Formula & Space group & System & Method & Remark & Result \\
\hline
C15 Laves phase BaPd2 & Fd-3m & (311) surface & r²SCAN & - & E$_{vac}$ − E$_F$ 2.79 eV \\
Ni3PtO8 & P4332 & - & r2SCAN+U & - & ΔH$_f$ -0.69 eV/atom \\
(H$_2$S)$_2$(As$_4$S$_4$) & P$\bar{1}$ & - & r2SCAN+rVV10 & - & atomic volume 21.0 Å³ per atom \\
BaCaSmAgO$_5$ & Pmc2$_1$ & - & r²SCAN & 4f moments left out & magnetic moment 0.00 μ_B/atom \\
NaAcTe$_2$ & R$\bar{3}$m & - & r2SCAN+rVV10 & - & decomposition energy (negative if stable) -14 meV/atom \\
LiCdZnTe3 & P-3m1 & (11-22) surface & r2SCAN+rVV10 & - & E$_{vac}$ − E$_F$ 4.68 eV \\
Cs$_2$BeI$_4$ & Pnma & - & r2SCAN+rVV10 & - & atomic volume 42.7 Å³ per atom \\
Li$_{10}$Co(AsO$_4$)$_4$ & Pm & neutral V$_\text{O}$, O-rich limit & r2SCAN+U & - & E$_{form}$ 2.77 eV \\